DFT results

| crystal | symmetry | system | method | remark | result |
|---|---|---|---|---|---|
| ilmenite NiTiO3 | R-3 | - | GGA-PBEsol | - | lowest photon energy hν with α ≥ 10 μm⁻¹ 2.087 eV; optical reflectance for 589 nm light 30.02 %; refractive index at 589 nm 3.343; optical extinction coefficient at a wavelength of 589 nm 0.496; refractive index at 193 nm 1.503 |
| BiTl2ScS4 | P2/m, #10 | P replacing S (6-fold site), 1 in 16 | HSE | doubtful: it includes the strain energy of another functional's geometry | energy of substitution 2.26 eV |